Calculated properties

Q: What does B3LYP give for rhombohedral HfGeSi<sub>4</sub>N<sub>8</sub> [No. 160] (remark: doubtful: it includes the strain energy of another functional's geometry)?
A: The formation energy referenced to the R3m phases of GeSi<sub>2</sub>N<sub>4</sub> and HfSi<sub>2</sub>N<sub>4</sub> is 35.91 meV atom⁻¹.